Crystal & Symmetry & Case & Theory & Remark & Result \\
\hline
PH₃ on the fully Si–OH terminated Si(111) surface & - & non-dissociative adsorption, θ = 0.87 nm⁻² & rev-vdW-DF2//r²SCAN+rVV10 & not checked against measurements; an idealized termination & adsorption energy (negative if bound) -0.30 eV \\
Ni & Fm3̄m & sulfur interstitial, ferromagnetic host, exposed to H₂S and H₂ at 1 bar each, provided no compound precipitates & r²SCAN on rescaled RPBE geometries & not checked against measurements; this functional tends to overestimate metals' moments & common logarithm of the equilibrium S-to-host atom ratio in solid solution at 100 °C -39.1; common logarithm of the equilibrium S-to-host atom ratio in solid solution at 400 °C -23.0; common logarithm of the equilibrium S-to-host atom ratio in solid solution at 800 °C -15.4 \\
gas-phase protolysis Rh(EtCp)(CO)2 + CH₃SH → Rh(CH₃S)(CO)₂ + EtCpH & - & EtCpH: 1-ethylcyclopentadiene & PBE0-D3(BJ)//ωB97X-D3(BJ) & the same calculation in ωB97M-V missed its lab check on transition metals' reaction enthalpies & enthalpy change of the reaction at 298 K 100.8 kJ mol⁻¹ \\
amorphous Ga-Zn oxide (Ga:Zn = 2:1) & - & O atom (neighbours Ga at 1.86 Å (which has 4 O), Ga at 1.89 Å (4 O), Ga at 2.00 Å (4 O); 2.62 Å from the defect) at an O vacancy (charge +1; the missing O was bonded to 2 Ga and 1 Zn; nearest metals Ga at 1.6 Å, Zn at 1.8 Å, Ga at 3.1 Å, Zn at 3.3 Å and Ga at 3.5 Å) & HSE06 on r²SCAN geometries & a learned potential made the glass; this form is never the stable one in HSE06 & s contribution to the local spin moment in the PAW sphere 0.010 electrons; on-site p spin magnetisation within the PAW radius 0.033 electrons \\
CoSi₂ & Fm3̄m & Y impurity, element-rich limits at μ_i = μ_i(pure element) or where a vacancy formation energy reaches zero, other compounds neglected & PBEsol on r²SCAN geometries & the same calculation in r2SCAN missed its lab check; this route is in doubt & equilibrium E_a for Co-vacancy-assisted diffusion from the ground-state site, Co-rich 6.27 eV; Q (V_Co mechanism, equilibrium, Si-rich, from the most stable site) 1.93 eV \\
ligand-exchange pathway from RuF₅ + Al(C₂H₅)₃ to Ru(C₂H₅)F₄ + Al(C₂H₅)₂F in the gas phase & - & - & r²SCAN-D4//ωB97X-D3(BJ) & not checked against measurements; DFT didn't confirm the whole path; spin-contaminated; part of the path wasn't followed, so the barrier may be higher & transition-state enthalpy at 298 K (relative to the separated reactants, quartet path) -212.0 kJ/mol \\
reaction Al(C2H5)3* → Al(C2H5)2* + C2H5* on Al-terminated γ-TiAl(110) precovered with 8.8 Cl per nm² & - & slab cell with a surface area of 1.37 nm² & r²SCAN+rVV10//rev-vdW-DF2 & the same calculation in rev-vdW-DF2 missed its lab check on clean surfaces' barriers; the surface itself rearranges; counts from the reactant's rearranged layer; the top may be too high, as its layer is in a higher form than the reactant's; the search may have missed a lower arrangement of the layer; may include a further rebuilding of the surface; the layer is metastable; any barrier to entering the layer is left out; the slab's lower magnetic state isn't used & transition-state energy referenced to the vapour-phase reactant -0.28 eV \\
wurtzite AlN & P6₃mc & aluminum-site lithium, charge 0, spin 1, about Cs symmetry, nucleus: Al with 4 N at 1.87 to 1.89 Å, 1.89 Å from the atom with the most spin, mean of 2 alike & HSE & - & atomic spin population (Voronoi partitioning) -0.002 electrons; atomic s spin population ρ_s (PAW sphere) -0.003 electrons; spin-up minus spin-down p occupation in the atom's PAW sphere -0.005 electrons; atomic d spin population ρ_d (PAW sphere) 0.004 electrons \\
amorphous phase of In-Ga-Zn-O with 1:2:1 cation stoichiometry & - & O atom (bonded to 1 In and 2 Ga; 3.30 Å from the defect) at an O vacancy with one H 3.5 Å away (charge -1; as H on metal; the missing O was bonded to 1 In and 2 Ga; the metals nearest to the vacant site are In at 1.5 Å, Ga at 1.7 Å, In at 2.6 Å, Ga at 2.9 Å and Ga at 3.2 Å) & r²SCAN & such values missed their lab check; a learned potential made the glass; metals trap two of the electrons, and in HSE06 such forms are almost never as stable as charge +1 & ¹⁷O quadrupolar coupling constant C_Q 5.72 MHz; EFG tensor asymmetry 0.39 \\
amorphous Ga-Zn-O with Ga:Zn = 1:1 & - & Ga atom (bonded to 4 O; 3.51 Å from the defect) at an O vacancy (charge +2; the missing O was bonded to 2 Ga and 1 Zn; nearest metals Ga at 2.0 Å, Ga at 2.4 Å, Zn at 2.7 Å, Ga at 3.5 Å and Ga at 3.7 Å) & r²SCAN & such values missed their lab check; a learned potential made the glass; the sign means little, as η is near 1 & NQCC C_Q for Ga-71 -10.2 MHz; EFG tensor asymmetry 0.98 \\
fluorinated monoclinic HfO2(-111), with 18.3 F per nm² & - & C atom (bonded to 2 H, N and C; C-N 1.46 Å, C-C 1.53 Å; one of 3 alike) of intact adsorbed Hf(NEtMe)4, coverage 0.76 per nm² & HSE06 ΔSCF on r²SCAN+rVV10 geometries & its lab check passed, but had no case like this; the surface is metastable, as it has a lower form; a bond of the surface opens & C 1s BE (vs. E_vac of the adsorbate-free surface, one-point calibration to experiment) 291.72 eV \\
zinc-blende InP & F-43m & Mg on In's site, in its lowest form at each charge & DD-r²SCAN & - & principal value of the isotropic elastic dipole tensor, P, for q = -1 and E_F = E_VBM (positive = expansive) -1.3 eV \\
amorphous phase of In-Ga-Zn-O with 3:1:1 cation stoichiometry & - & O atom (bonded to 3 In and 1 Zn; 3.07 Å from the defect) at an O vacancy holding one H (charge +1; as H on metal; the missing O was bonded to 3 In and 1 Zn; nearest metals In at 2.1 Å, In at 2.2 Å, Zn at 2.2 Å, In at 2.4 Å and Ga at 2.9 Å) & r²SCAN & such values missed their lab check; a learned potential made the glass; the sign means little, as η is near 1 & ¹⁷O quadrupolar coupling constant C_Q 2.29 MHz; EFG tensor asymmetry 0.90 \\
single Cu adatom on 1L-WS₂ & - & - & GGA-PBEsol & the same calculation in r2SCAN+rVV10 missed its lab check on barriers & lowest hopping diffusion barrier 0.286 eV \\
diamond(100)-2×1, clean, symmetric-dimer model & - & Cl atom (in BCl2; bonded to B; one of 2 alike) of reacted BCl3 (split into BCl2 (on C) and Cl (on C)), adsorbate coverage of 0.99 per nm² & r²SCAN on r²SCAN+rVV10 geometries & other products may be lower & ground-state partial charge on Cl from Bader analysis -0.68 e; q_Bader(Cl) with the core hole (hole charge included) 0.03 e; increase in the adsorbate's Bader electron population with the core hole (an overestimate of the charge transfer) 0.26 \\
OsAl & Pm3̄m & osmium-site tantalum, element-rich limits at μ_i = μ_i(pure element) or where a vacancy formation energy reaches zero, other compounds neglected & r²SCAN & not checked against measurements & heat of solution of bulk tantalum at the Os-rich limit 0.37 eV; heat of solution of bulk tantalum at the Al-rich limit -0.52 eV \\